First-principles data

LiSb3O4Cl2 (space group Amm2), +3% biaxial strain in the (100) plane | AM05 | mean atomic volume 17.3 Å^3/atom